DFT results

crystal & system & functional & shortest S(adsorbate)-Ir(surface) bond length [Å] & maximum adsorption-induced S–H bond length change [Å] & maximum adsorption-induced C–H bond length change [Å] & maximum adsorption-induced S–C bond length change [Å] \\
\hline
MeSH adsorbed on Ir(111), with a quarter layer of O in fcc hollows (2×2) & coverage 0.98 × 10¹⁴ cm⁻², molecular state & r2SCAN+rVV10 & 2.32 & 0.010 & 0.003 & 0.002 \\